First-principles data

[PBEsol+SOC] Sr₂MnO₂Cl₂ (I4/mmm), -0.8% uniaxial strain along [001]: D(E) averaged from about 0.2 eV below to about 0.2 eV above EF = 0.302 states/eV per atom, maximum atom-resolved spin moment = 4.078 μ_B, largest orbital moment magnitude on any atom = 0.008 μ_B
[LDA (VWN)] TiBiTe₂ (P6̄m2): D(E) averaged from about 0.2 eV below to about 0.2 eV above EF = 0.801 states/eV per atom, average vF = 3.562 10⁵ m/s, maximum atom-resolved spin moment = 0.001 μ_B
[OFR2] Ti₂NbPt (Fm3̄m): D(E) averaged from about 0.2 eV below to about 0.2 eV above EF = 1.032 states/eV per atom, average vF = 2.784 10⁵ m/s
[MS-PBEl] Ta₅V (Cmmm): D(E) averaged from about 0.2 eV below to about 0.2 eV above EF = 1.448 states/eV per atom